{"compound": "WPt3Ni", "space_group": "C2/c", "system": "(001) surface, 8.8 Å film", "method": "r2SCAN", "calculated E_gap [eV]": 0.00}
{"compound": "AuSn4", "system": "(010) film, about 12 Å thick", "method": "PBEsol", "calculated E_gap [eV]": 0.00}
{"compound": "Y2C3N6", "space_group": "C2/m", "system": "Be substituting for C (site 2 of 2), 1 in 9", "method": "mBEEF", "remark": "doubtful", "cell spin magnetic moment [μB]": 1.999, "highest spin magnetic moment among all atomic sites [μB]": 0.694}
{"compound": "Ta2NbMoCo8", "space_group": "P3m1", "system": "neutral Co vacancy (V_Co) (site 3 of 4), supercell of 36 atoms", "method": "PBEsol", "remark": "doubtful: two programs disagree under PBEsol", "cell spin magnetic moment [μB]": 6.896}